First-principles data

According to PBEsol, PuAl₃ (Pm3̄m, #221) (remark: not the ground state) has a D(E) averaged from about 0.4 eV below to about 0.4 eV above EF of 1.626 states/eV per atom, a spin polarisation near the Fermi level of 68.56 % and a largest on-site spin moment of 4.756 μB.
At the r2SCAN level, Ti₄PdCo (P2/m, #10) shows a D(E) averaged from about 0.4 eV below to about 0.4 eV above EF of 0.765 states/eV per atom.
According to HSE06, Ga_Zn in CaCu₂Zn₂ (I4/mmm, #139) (1 in 10) has a D(E) averaged from about 0.4 eV below to about 0.4 eV above EF of 0.368 states/eV per atom.
According to LDA, W substituting for Ru in RuO2 (Pa-3) (1 in 8) has a D(E) averaged from about 0.4 eV below to about 0.4 eV above EF of 0.604 states/eV per atom.
According to PBEsol, In_Sn in ordered Sn₀.₂₅Ge₀.₇₅ (I4̄2d, #122) (1 in 8) has a D(E) averaged from about 0.4 eV below to about 0.4 eV above EF of 0.138 states/eV per atom.
According to LDA+SOC, HfZrBiSb (P-3m1) has a D(E) averaged from about 0.4 eV below to about 0.4 eV above EF of 0.374 states/eV per atom.
At the TM level, Cu_Pd in HfCoPdIn (F4̄3m, #216) (1 in 8) shows a D(E) averaged from about 0.4 eV below to about 0.4 eV above EF of 0.509 states/eV per atom, a net spin magnetic moment per cell of 11.83 μB and a largest on-site spin moment of 1.428 μB.
According to r2SCAN+SOC, In_Pd (11-fold site) in Pd₅AuAs (P4/mmm, #123) (1 in 20) has a D(E) averaged from about 0.4 eV below to about 0.4 eV above EF of 0.460 states/eV per atom.